gaseous AlH2(OSiH3), name: dihydrido(siloxo)aluminium; G0W0@ωB97X-D3(BJ)//ωB97X-D3(BJ); binding energy of occupied level 1 (counted from the highest, with levels of like energy grouped) 11.1 eV
gaseous GaBr2I, name: dibromoiodogallium; G0W0@ωB97X-D3(BJ)//ωB97X-D3(BJ); binding energy of occupied level 1 (counted from the highest, with levels of like energy grouped) 10.4 eV
gaseous WOF4(AsH3), name: (arsine)tetrafluorooxotungsten; G0W0@ωB97X-D3(BJ)//ωB97X-D3(BJ) (remark: not checked against measurements); binding energy of occupied level 1 (counted from the highest, with levels of like energy grouped) 11.4 eV; binding energy of occupied level 2 (counted from the highest, with levels of like energy grouped) 13.5 eV; binding energy of occupied level 3 (counted from the highest, with levels of like energy grouped) 14.4 eV; binding energy of occupied level 4 (counted from the highest, with levels of like energy grouped) 14.4 eV; binding energy of occupied level 5 (counted from the highest, with levels of like energy grouped) 14.5 eV; binding energy of occupied level 6 (counted from the highest, with levels of like energy grouped) 15.2 eV
gaseous Hf(NMe2)2(NEtMe), name: bis(dimethylamido)(ethylmethylamido)hafnium; G0W0@ωB97X-D3(BJ)//ωB97X-D3(BJ) (remark: not checked against measurements); binding energy of occupied level 1 (counted from the highest, with levels of like energy grouped) 5.5 eV; binding energy of occupied level 2 (counted from the highest, with levels of like energy grouped) 8.1 eV; binding energy of occupied level 3 (counted from the highest, with levels of like energy grouped) 8.4 eV; binding energy of occupied level 4 (counted from the highest, with levels of like energy grouped) 10.9 eV; binding energy of occupied level 5 (counted from the highest, with levels of like energy grouped) 11.2 eV; binding energy of occupied level 6 (counted from the highest, with levels of like energy grouped) 12.4 eV
gaseous SrCl, name: strontium monochloride; G0W0@ωB97X-D3(BJ)//ωB97X-D3(BJ) (remark: not checked against measurements); binding energy of occupied level 1 (counted from the highest, with levels of like energy grouped) 5.8 eV; binding energy of occupied level 2 (counted from the highest, with levels of like energy grouped) 10.4 eV; binding energy of occupied level 3 (counted from the highest, with levels of like energy grouped) 10.9 eV; binding energy of occupied level 4 (counted from the highest, with levels of like energy grouped) 22.7 eV
gaseous Ni(dmamp)2, name: bis(1-dimethylamino-2-methyl-2-propoxo)nickel; G0W0@ωB97X-D3(BJ)//ωB97X-D3(BJ) (remark: not checked against measurements); binding energy of occupied level 1 (counted from the highest, with levels of like energy grouped) 7.0 eV; binding energy of occupied level 2 (counted from the highest, with levels of like energy grouped) 7.4 eV; binding energy of occupied level 3 (counted from the highest, with levels of like energy grouped) 8.0 eV; binding energy of occupied level 4 (counted from the highest, with levels of like energy grouped) 8.1 eV; binding energy of occupied level 5 (counted from the highest, with levels of like energy grouped) 8.7 eV; binding energy of occupied level 6 (counted from the highest, with levels of like energy grouped) 9.1 eV
gaseous InMe(hfac), name: (hexafluoroacetylacetonato)(methyl)indium; G0W0@ωB97X-D3(BJ)//ωB97X-D3(BJ) (remark: not checked against measurements); binding energy of occupied level 1 (counted from the highest, with levels of like energy grouped) 8.0 eV; binding energy of occupied level 2 (counted from the highest, with levels of like energy grouped) 10.0 eV; binding energy of occupied level 3 (counted from the highest, with levels of like energy grouped) 10.6 eV; binding energy of occupied level 4 (counted from the highest, with levels of like energy grouped) 11.0 eV; binding energy of occupied level 5 (counted from the highest, with levels of like energy grouped) 11.4 eV; binding energy of occupied level 6 (counted from the highest, with levels of like energy grouped) 12.7 eV
gaseous InMe2(NC4H8), name: dimethyl(pyrrolidino)indium; G0W0@ωB97X-D3(BJ)//ωB97X-D3(BJ); binding energy of occupied level 1 (counted from the highest, with levels of like energy grouped) 7.7 eV